Within r2SCAN+U, MnGeO4 (space group #31) is found to have a volume of 9.3 Å3/atom.